Calculated properties

crystal; case; functional; remark; result
thermal atomic layer deposition of Al₃Sc from ScBr₃ followed by Al(C₂H₅)₃ on the mixed Al/Sc-terminated Al₃Sc(111) surface; doses: 10 Pa for 2 s then 100 Pa for 10 s, with 5 s purges; a mean-field microkinetic model on r2SCAN+rVV10//rev-vdW-DF2 (worse than guessing on published processes); "this model missed its lab check; no growth of Al3Sc, with solid C favoured; that may be false, as this functional puts deposition too far uphill"; net Al deposition per ALD cycle at 300 °C 0.013 atoms/nm²
thermal ALD of Ni₂Al₃ on Al-terminated Ni₂Al₃(101̄1) using Ni(CH2CHCH2)Cp, AlCl₃ and H₂ dosed in that order; doses: 10 Pa for 2 s then 100 Pa for 10 s then 100 Pa for 10 s, with 5 s purges; a mean-field microkinetic model on optB88-vdW//rev-vdW-DF2 (worse than guessing on published processes); "this model missed its lab check; growth from the precursor alone may be false; the model has no sink for the precursor's carbon, so any that stays limits growth; self-limited growth, off the film's composition, with solid C favoured"; "net Al deposition per ALD cycle at 400 °C 0.021 atoms/nm²; net Ni deposition per ALD cycle at 400 °C 0.49 atoms/nm²"
thermal ALD of CuAl on Al/Cu-terminated η2-CuAl(001) (axes b < c < a) from [CuCl]3, then AlH(CH3)2; doses: 10 Pa for 2 s then 100 Pa for 10 s, with 5 s purges; a mean-field microkinetic model on RPBE//rev-vdW-DF2 (worse than guessing on published processes); "this model missed its lab check; growth may be false or begin too cold, as the functionals may put it too far downhill; growth from the precursor alone may be false; saturation is unsure, as dense layers rebuild the surface; unlimited, CVD-like growth from an endless supply of gas, off the film's composition; the amount may depend on the film's assumed reach; the co-reactant alone keeps depositing its own metal"; "net Al deposition per ALD cycle at 400 °C 210000 atoms/nm²; net Cu deposition per ALD cycle at 400 °C 69 atoms/nm²"
NiAl thermal ALD (substrate: Al-terminated NiAl(100), first pulse: Ni(iPr-amd)2, second pulse: Al(C₂H₅)₃); doses: 10 Pa for 2 s then 100 Pa for 10 s, with 5 s purges, iPr-amd: N,N'-diisopropylacetamidinate; a mean-field microkinetic model on r2SCAN+rVV10//rev-vdW-DF2 (worse than guessing on published processes); "this model missed its lab check; the model has no sink for the precursor's carbon, so any that stays limits growth; the cycles deposit an excess of the co-reactant's metal, with solid AlN favoured; the co-reactant alone keeps depositing its own metal; not yet steady"; "net Al deposition per ALD cycle at 300 °C 55 atoms/nm²; net Ni deposition per ALD cycle at 300 °C 0.00 atoms/nm²"
thermal ALD of CuAl2 on Al/Cu-terminated θ-CuAl2(101) from Cu(hfac)2, then AlCl3, then H2; doses: 10 Pa for 2 s then 100 Pa for 10 s then 100 Pa for 10 s, with 5 s purges, hfac: hexafluoroacetylacetonate; a mean-field microkinetic model on r2SCAN+rVV10//rev-vdW-DF2 (worse than guessing on published processes); "this model missed its lab check; the precursor already loosens a ligand as it lands; the model has no sink for the precursor's carbon, so any that stays limits growth; saturation is unsure, as dense layers rebuild the surface; no growth of CuAl2, with solid AlF3 favoured; that may be false, as this functional puts deposition too far uphill"; "net Al deposition per ALD cycle at 100 °C 0.00 atoms/nm²; net Cu deposition per ALD cycle at 100 °C 0.00 atoms/nm²"
thermal ALD of ZrAl3 on Al-terminated D023-ZrAl3(110) from Zr(N(CH3)2)4, then AlH3(N(CH3)3); doses: 10 Pa for 2 s then 100 Pa for 10 s, with 5 s purges; a mean-field microkinetic model on optB88-vdW//rev-vdW-DF2 (worse than guessing on published processes); "this model missed its lab check; growth from the precursor alone may be false; the model has no sink for the precursor's carbon, so any that stays limits growth; some by-products' volatility is assumed; saturation is unsure, as dense layers rebuild the surface; the cycles deposit an excess of the co-reactant's metal, off the film's composition, with solid AlN favoured; the co-reactant alone keeps depositing its own metal"; "net Al deposition per ALD cycle at 100 °C 530 atoms/nm²; net Zr deposition per ALD cycle at 100 °C 0.31 atoms/nm²"